First-principles data

Within HSE06@PBE, ordered Hf0.5Zr0.5S2 [P21/c, #14] is found to have a calculated smallest direct gap of 1.335 eV.
Within HSE06, a sheet of Bi3SbTe6 [Cm] (2 layers) is found to have a calculated smallest direct gap of 0.818 eV.